rock salt zirconium nitride, +3.6% biaxial strain in the (001) plane | DFT-r2SCAN | in-plane ρ_0 × λ (⊥ c): 7.377 10⁻¹⁶ Ω m² | ρλ along the c-axis: 6.501 10⁻¹⁶ Ω m² | E_strain: 51.75 meV per atom | mean in-plane stress σ_∥ (positive = tensile): 17.50 GPa
scheelite-type hafnium germanate | PET-OMAD-S (machine-learned potential) | Hill shear modulus: 94.84 GPa | VRH Young's modulus: 249.9 GPa | C11: 419.1 GPa | C12: 176.3 GPa | C13: 138.0 GPa | C33: 334.3 GPa
SrAl2Ga2 (P-3m1) | DFT-PBEsol | bulk elastic modulus: 48 GPa
beryllium chloride (P3121) | PET-OMAD-S (machine-learned potential) | C44: 18.62 GPa | Poisson's ratio ν_H in the Hill approximation: 0.229 | polycrystalline P-wave velocity: 4.349 km s⁻¹ | aggregate shear-wave velocity V_S: 2.578 km s⁻¹ | elastic Debye temperature θ_D: 310.4 K
Ga2ScN3 (I-4m2) | PBEsol on HSE06 bands + spin-orbit coupling | electron mobility averaged over all directions at 300 K: 1053 cm2/V·s | ab-plane electron mobility μ_e at T = 300 K: 1085 cm2/V·s | electron mobility (∥ c, 300 K): 990.8 cm2/V·s | hole mobility μ_h at 300 K (averaged over directions): 95.78 cm2/V·s | in-plane (ab) hole mobility at 300 K: 92.43 cm2/V·s | c-axis hole mobility at 300 K: 102.5 cm2/V·s
TiTaWAl5 (P4/mmm) | DFT-r2SCAN | V/N: 15.8 A^3/atom
AlB2N3 (I-4m2), -1.6% biaxial strain in the (001) plane | DFT-PBEsol | C33: 662.7 GPa | C44: 234.9 GPa | E_strain: 7.501 meV per atom | mean in-plane stress σ_∥ (positive = tensile): -10.44 GPa | Poisson's ratio ν_H in the Hill approximation: 0.223 | polycrystalline P-wave velocity: 13.33 km s⁻¹
Ba3Al3SiGe2H3 (R3) | DFT-PBE | mixing energy relative to BaAlGeH and BaAlSiH in the P3m1 structure: 0.017 meV per atom